Calculated properties

With PET-MAD-S 1.6 (machine-learned potential), we obtain for TaIrSi [F-43m] (under uniaxial strain of -3% in the [111] direction) a softest optical mode frequency at q = 0 (negative if unstable) of 203.3 1/cm.
Calculations on HfSnPt2Se8 [P2/m] (under uniaxial strain of +1.2% in the [100] direction) with MACE-MPA-0+D3(BJ) (machine-learned potential) yield a softest optical mode frequency at q = 0 (negative if unstable) of -51.58 1/cm.
With HSE06 hybrid DFT, we obtain for K2S2O5 [P2_1/m] a softest optical mode frequency at q = 0 (negative if unstable) of 44.56 1/cm.
Calculations on Ti3N2 [R3m] with DFT (PBEsol) yield a softest optical mode frequency at q = 0 (negative if unstable) of 101.6 1/cm.
With PET-OMat-S (machine-learned potential), we obtain for NiAlAs [F-43m] (using the NiAlP cell parameters) a softest optical mode frequency at q = 0 (negative if unstable) of 246.7 1/cm.
Calculations on Ti4NiPd [Cmmm] (using the Ti4PdAu cell parameters) with DFT (PBEsol) yield a softest optical mode frequency at q = 0 (negative if unstable) of -47.75 1/cm.
With rVV10, we obtain for AgSeO3 [P-1] a softest optical mode frequency at q = 0 (negative if unstable) of 65.38 1/cm.
With HSE12, we obtain for Ag2CdSiSSe3 [Cm] (+2% biaxial strain in the (001) plane, other dimensions held) a softest optical mode frequency at q = 0 (negative if unstable) of 40.07 1/cm.
Calculations on HfTiMnNi [P4mm] with PET-OMat-S (machine-learned potential) yield a softest optical mode frequency at q = 0 (negative if unstable) of 102.6 1/cm.
With DFT (PBEsol), we obtain for KRb2TlCl6 [R-3] a softest optical mode frequency at q = 0 (negative if unstable) of 44.81 1/cm, a mean high-frequency relative permittivity of 2.831, a n_avg (long-wavelength limit, mean over directions) of 1.683 and a double refraction (n_e − n_o) of 0.028.
Calculations on MgCd3Te4 [I-42m] with r2SCAN meta-GGA yield a softest optical mode frequency at q = 0 (negative if unstable) of 39.22 1/cm, a directionally averaged lattice thermal conductivity κ_L at 300 K of 4.810 W m⁻¹ K⁻¹, a lattice thermal conductivity perpendicular to the c axis at 300 K of 4.827 W m⁻¹ K⁻¹, a lattice thermal conductivity in the c direction at 300 K of 4.776 W m⁻¹ K⁻¹ and an average lattice thermal conductivity of the isotopically pure crystal at 300 K of 4.886 W m⁻¹ K⁻¹.
Calculations on Ga3Al2P3Sb2 [Imm2] (-3% biaxial strain parallel to (001)) with PET-OMat-S (machine-learned potential) yield a softest optical mode frequency at q = 0 (negative if unstable) of 44.48 1/cm.
With r2SCAN meta-GGA, we obtain for MoCr7 [I4/mmm] (+1% biaxial strain parallel to (001)) a softest optical mode frequency at q = 0 (negative if unstable) of 169.0 1/cm.
With MACE-MPA-0 (machine-learned potential), we obtain for NaLiSe [R-3m] a softest optical mode frequency at q = 0 (negative if unstable) of -53.28 1/cm.
With r2SCAN+D3(BJ), we obtain for wolframite-type ScTaO4 (under uniaxial strain of -1% in the [100] direction) a softest optical mode frequency at q = 0 (negative if unstable) of 117.1 1/cm, a mean high-frequency relative permittivity of 4.664 and a n_avg (long-wavelength limit, mean over directions) of 2.160.
Calculations on In3Al2GaSb6 [P31m] (-0.75% biaxial strain parallel to (0001)) with r2SCAN meta-GGA yield a softest optical mode frequency at q = 0 (negative if unstable) of 38.12 1/cm.